DFT results

## K<sub>3</sub>NaHg<sub>2</sub>F<sub>9</sub> (#164)
r2SCAN results
mercury site moment: 0.18 μB

## InPu<sub>2</sub>F<sub>8</sub> (#8)
r²SCAN+U results
plutonium site moment: 4.03 μB

## TlIn2PaSe4 (P2/m)
r²SCAN+rVV10 results
protactinium site moment: 0.67 μB

## WPd<sub>12</sub>Sn<sub>3</sub> (#123)
r2SCAN results
tungsten site moment: 0.60 μB

## MnCr<sub>2</sub>Te<sub>6</sub> (#12)
r²SCAN+rVV10 results
manganese site moment: 3.52 μB
chromium site moment: 2.98 μB

## Ca<sub>8</sub>Ga<sub>2</sub>Ge (#12)
r2SCAN results
gallium site moment: -0.04 μB
germanium site moment: -0.07 μB

## K<sub>4</sub>NpF<sub>10</sub> (#87)
r2SCAN results
neptunium site moment: 1.23 μB

## Rb<sub>2</sub>CuCrS<sub>4</sub> (#70)
r²SCAN+rVV10 results
copper site moment: -0.09 μB
chromium site moment: 1.21 μB
sulfur site moment: -0.05 μB